DFT results

PET-MAD-S 1.6 (machine-learned potential) predicts that Ru3Al2B2 (Cmmm) has a formation energy of -0.52 eV atom⁻¹.
r2SCAN+rVV10 gives Sr4HgPb2 (R-3m) (remark: doubtful: it includes the strain energy of another functional's geometry) a formation energy of -0.69 eV atom⁻¹.
MACE-MPA-0 (machine-learned potential) predicts that ErScP2O8 (I-4m2) has a formation energy of -3.14 eV atom⁻¹.
LDA+SOC gives Hf2Cu2GeSiBiSb (I212121) (remark: doubtful: it includes the strain energy of another functional's geometry) a formation energy of -0.22 eV atom⁻¹.
rVV10 gives a sheet of Hf3TaSe8 (P2/m) (1 layer) a formation energy of -1.01 eV atom⁻¹.
DFT-PBEsol predicts that Sc2SSe2 (Immm) has a formation energy of -1.79 eV atom⁻¹.
PET-OMat-S (machine-learned potential) predicts that RhCoCuAl3 (Amm2) has a formation energy of -0.61 eV atom⁻¹.
DFT-PBEsol predicts that NbWMn4 (P-3m1) has a formation energy of -0.17 eV atom⁻¹.
AM05 predicts that Pt6Cu2Zn (Fmmm) (remark: doubtful: it includes the strain energy of another functional's geometry) has a formation energy of -0.19 eV atom⁻¹.
vdW-DF gives Mn3Fe3Co (R3m) (remark: not the ground state; doubtful: it includes the strain energy of another functional's geometry) a formation energy of 0.20 eV atom⁻¹.
SevenNet-0 (machine-learned potential) gives Sc8AsP3Se4 (R-3m) a formation energy of -1.63 eV atom⁻¹.
optB88-vdW gives NbVO5 (Pnma) (remark: doubtful: it includes the strain energy of another functional's geometry) a formation energy of -2.79 eV atom⁻¹.
PET-OMat-S (machine-learned potential) gives Y3Rh2NiIn3 (P-62m) a formation energy of -0.68 eV atom⁻¹.
DFT (LDA) predicts that Ca2Au3InGa4 (P-4m2) (remark: doubtful: it includes the strain energy of another functional's geometry) has a formation energy of -0.55 eV atom⁻¹.
PET-OMat-S (machine-learned potential) predicts that MnSbTe (P21/c) has a formation energy of -0.12 eV atom⁻¹.
DFT (r2SCAN) gives TiRhGe (P63/mmc) a formation energy of -0.78 eV atom⁻¹.